Computed values

aqueous [Sn(C2H4NO2)2], distorted pyramidal, with the ion at the apex, singlet, ligand bound by 2 amine N and 2 carboxyl O; ligand, in any protonation state: glycinate / ωB97M-V/SMD//B3LYP-D4 with no outer waters / IAO net charge q(Sn) 1.06 e / mean intrinsic atomic orbital charge per glycinate ligand -0.53 e / net atomic charge of the most positive H from IAO population analysis 0.335 e
wurtzite GaN in P63mc, Mg on Ga's site next to a vacancy of Ga, net spin 2 μB at charge 0 and 3 μB at charge -1, in a metastable form at charge 0 / HISS (remark: may be a broken-symmetry spin state; the spin is unsure; the carrier's state changes on the way, so the curve is extrapolated; the carrier changes its orbital on the way; from an extrapolated curve; such barriers missed their lab check, and real ones can be far lower) / classical barrier for electron capture at charge state 0 (configuration-coordinate diagram) 1.22 eV
F-doped Zn2SnO4 (P4122) with 1.56% of the O sites substituted (7.7×10²⁰ cm⁻³), periodic array of neutral dopants, site beside 3 Zn and 1 Sn, at the undoped r2SCAN lattice, site symmetry 1 / r²SCAN (remark: not checked against measurements; another form is close in energy, and other methods may prefer it) / mean radius R1 of the first coordination shell of F 2.228 Å / smallest interatomic separation between F and its nearest neighbors (NN) 2.135 Å / d_max(F–NN) 2.370 Å / off-centre displacement of fluorine 0.13 Å / avg. NN bond length of the replaced host atom (undoped) 2.042 Å / mean lattice strain Δa/a on cell relaxation 0.194 %
K_W substitutional defect in amorphous W50Si20N30, average over sites / RPBE on r2SCAN geometries (remark: not checked against measurements; a learned potential made the glass; some hops differ from the host atom's; only 1 site gave a value; sites were chosen for an easy hop of the host's atom) / energy gained on bringing a W vacancy from far away to a neighbouring site 0.95 eV
Nb-O bond breaking by H2O2(aq), without O-O scission, in Nb2O5 modeled as a NbO(OH)2-ONbO(OH)2 cluster, 1 M etchant, 3 more waters treated explicitly, bond from the metal to the incoming group forms first / ωB97M-V/SMD//B3LYP-D4 (remark: this method missed its lab check; no saddle was found, so a constrained structure stands in for it; includes the metal's uptake of water; the metal may hold too few waters; forms with a further bridge, which can be much lower, were left out) / G_rel of the 4th TS (Nb–O bond-breaking step, 25 °C, separated reactants as reference) -18.0 kJ mol⁻¹
GaP, palladium on the gallium site, net spin moment: 2 μB for charge +1, 3 μB for charge 0 / HISS (remark: the spin is unsure; such values missed their lab check) / vertical transition energy for radiative electron capture, initial charge state +1 2.25 eV / vertical photoionization energy for electron emission from charge state 0 2.53 eV / vertical optical transition energy for hole ionization at q = +1 0.29 eV
InGaZnO4 in non-crystalline form, reaction Zn-O + HCl → Zn-Cl + H-O of one molecule with one Zn-O bond, at one 1.97 Å bond picked for a low product, with the attacked Zn bonded to 4 O, and the leaving O to 2 Zn and 2 In at angles of 84°, 113° and 166° to the bond, before the molecule comes / r2SCAN+rVV10 (remark: a learned potential made the glass) / q_Bader(attacked Zn) 1.29 e / Bader charge of the leaving oxygen -1.28 e
short-circuited IrO2(100)/Pca2_1-Hf0.5Zr0.5O2(001)/IrO2(100) heterostructure with each electrode terminated by its O plane, 8 cation planes thick, ordered alloy, rutile IrO2 strained to fit the film, abrupt single-domain model, polarization counted from cubic fluorite, with 1/2 O removed for each outermost cation at its top interface, polarized toward the top interface / spin-polarized r2SCAN+rVV10 on geometries relaxed without spin (remark: the same calculation in HSE06 missed its lab check; an electrode reconstructed; the film became distorted at an interface) / electron barrier height for polarization directed away from the interface 3.62 eV / electron Schottky barrier height with polarization pointing toward the interface 1.77 eV / EF − EV at the interface that the polarisation points away from 0.98 eV / hole Schottky barrier height with polarization pointing toward the interface 2.83 eV